SevenNet-l3i5 (machine-learned potential) predicts that ordered Ba0.5Sr1.5Au2Sn (space group C2, monoclinic) has a B0 of 40 GPa.